{"formula": "coincidence interface of Ir(111) with β-Si3N4(0001)", "case": "matched at 25:3 surface cells, rotated by 30°, Si3N4 strained by 3.2% and 3.2%", "xc": "RPBE", "remark": "the same calculation in r2SCAN missed its lab check; an idealized interface", "adhesion energy [J m-2]": 1.69}